Computed values

With r2SCAN+rVV10, we obtain for a surface Ga atom (bonded to 3 N, and to 2 F of the adsorbate; level with the adsorbate-free surface's top heavy atom) beside intact adsorbed MoF6 on bare (10-10) face of GaN (at a coverage of 1.01/nm²) a shortest bond length Ga-N of 1.91 Å, a longest bond length Ga-N of 2.04 Å, a shortest bond length Ga-F (to the adsorbate) of 2.03 Å and a longest bond length Ga-F (to the adsorbate) of 2.04 Å.